formula  symmetry  system  method  remark  result
tungsten selenide WSe2  -  struck Se lattice atom, 2H polytype, bonded to 3 W, 150-atom cell at 0 K, at r2SCAN+rVV10's lattice, kicked along [-0.11 -0.89 1 -0.55], 104° from pointing at a bonded neighbour, on a line that passes 1.2 Å from the Se atom 4.9 Å ahead  r2SCAN molecular dynamics  not checked against measurements; may be off, as a trajectory didn't conserve energy well  threshold displacement energy (for any lasting damage) 11.4 eV; threshold displacement energy (for a Frenkel pair, not necessarily of the struck atom) 11.4 eV
BN  F-43m  struck B lattice atom, bonded to 4 N, 184-atom cell at 0 K, kicked along [-1 1 0.2], 43° from pointing at a bonded neighbour, on a line that passes 0.3 Å from the B atom 2.5 Å ahead  r2SCAN molecular dynamics  not checked against measurements  threshold displacement energy (for any lasting damage) 112 eV; threshold displacement energy (for a Frenkel pair, not necessarily of the struck atom) 112 eV
Al2O3  -  recoiling Al atom, corundum structure, bonded to 6 O, 190-atom cell at 0 K, kicked along [0.22 -0.47 0.25 1], 41° from pointing at a bonded neighbour, on a line that passes 0.7 Å from the Al atom 2.6 Å ahead  r2SCAN molecular dynamics  this method missed its lab check in oxides; not every stronger kick left damage  threshold displacement energy (for any lasting damage) 37.4 eV
gallium antimonide GaSb  F-43m  struck Ga lattice atom, bonded to 4 Sb, 144-atom cell at 0 K, kicked along [-1 0.15 0.55], 46° from pointing at a bonded neighbour, on a line that passes 1.2 Å from the Sb atom 4.9 Å ahead  r2SCAN molecular dynamics  not checked against measurements; the atoms were still rearranging at a trajectory's end  threshold displacement energy (for any lasting damage) 23.7 eV; threshold displacement energy (for a Frenkel pair, not necessarily of the struck atom) 26.0 eV
aluminum fluoride AlF3  -  struck F lattice atom, α-AlF3 structure, bonded to 2 Al, 176-atom cell at 0 K, kicked about 3° off the line of one of its bonds, towards that neighbour, 3° from pointing at a bonded neighbour, 124° from the c axis, on a line that passes 0.1 Å from the Al atom 1.8 Å ahead  r2SCAN molecular dynamics  not checked against measurements; the pseudopotentials are a few % off in the closest collision  threshold displacement energy (for any lasting damage) 53.8 eV; threshold displacement energy (for a Frenkel pair, not necessarily of the struck atom) 53.8 eV